Simulation summary

Sc2MgO4 (R3m) by ωB97X -> calculated band gap 9.75 eV
As2CuO4 (P4/ncc, no. 130) by DFT (PBEsol) (remark: not the ground state) -> bulk modulus B_0 70 GPa
Sc4C2SSe (P-6m2, no. 187) by rVV10 -> ΔE_f -1.32 eV atom⁻¹
BaN6 (barium diazide) (Fddd, no. 70) by DFT (r2SCAN) -> calculated band gap 4.10 eV
PdNiSn (P4/nmm, no. 129) by DFT (r2SCAN) -> DOS near E_F (about ±0.2 eV) 0.254 states/eV per atom
Hf3TaPd2Sb6 (Fmm2, no. 42) by DFT (PBEsol) -> DOS near E_F (about ±0.4 eV) 0.545 states/eV per atom, VRH shear modulus G 42.21 GPa, VRH-averaged elastic modulus E 113.4 GPa, highest phonon frequency at q = 0 for the cell used in the calculation 203.4 cm-1, energy of mixing ΔE_mix (reference states: Ta2PdSb3 and Hf2PdSb3, both in space group P-4m2) 3.425 meV atom⁻¹, Poisson's ratio (Voigt–Reuss–Hill average) 0.344
K2Mg2Si2O7 (P-31m, no. 162) by hybrid DFT (HSE06) -> ΔE_f -2.66 eV atom⁻¹
Cs3TaS2Se2 (Fmm2, no. 42) by EV93 -> m_e* 1.07 m₀